According to r2SCAN meta-GGA, Sr2EuSbO6 (P21/c) has a net magnetic moment of 0.6 μB per atom. At the r2SCAN meta-GGA level, YAgCr2O8 (I-4) shows a net magnetic moment of 0.0 μB per atom.